{"formula": "In2CrSnBr6", "sg": "P-1", "xc": "r2SCAN+U+rVV10", "electron effective mass m* [m0]": 8.80}
{"formula": "Ba4MgSi2N6", "sg": "Fddd", "xc": "r2SCAN + SOC", "magnitude of the valence-band spin splitting [meV]": 0.00, "valence-band spin-splitting constant [eV Å]": 0.00, "spin-splitting energy ΔE (CB) [meV]": 0.00, "conduction-band spin-splitting constant α [eV Å]": 0.00}